DFT results

crystal & system & functional & remark & total energy difference with respect to the polar Pca2_1 polymorph [meV per formula unit] \\
\hline
antipolar Pbca-Hf$_{0.5}$Zr$_{0.5}$O$_{2}$ with 12.5% of the host cations replaced by indium and 12.5% by niobium & zero external stress, random alloy modelled by one Hf$_{12}$Zr$_{12}$In$_{4}$Nb$_{4}$O$_{64}$ SQS & HSE06 on r2SCAN+rVV10 geometries & not checked against measurements & -5.3 \\
monoclinic (P21/c) Hf0.5Zr0.5O2 with Ga on 6.25% of the cation sites, Sc on 6.25% of the cation sites and compensating vacancies on 3.12% of the O sites & stress-free, one quasi-random Hf14Zr14Ga2Sc2O62 cell & r2SCAN+rVV10 & not checked against measurements; a more distorted form of the stress-free polar phase is lower & -38.0 \\
P21/c monoclinic phase of HfO$_{2}$ with Si dopants occupying 6.25% of cation sites & zero external stress, random alloy modelled by one Hf$_{30}$Si$_{2}$O$_{64}$ SQS & DFT (PBEsol) & not checked against measurements & -53.2 \\
Nb-doped m-Hf$_{0.5}$Zr$_{0.5}$O$_{2}$ (space group P21/c), 12.5% Nb and 3.12% charge-compensating vacancies on the cation sites & zero external stress, random alloy modelled by one Zr$_{14}$Hf$_{13}$Nb$_{4}$O$_{64}$ SQS & DFT (PBEsol) & not checked against measurements & -64.5 \\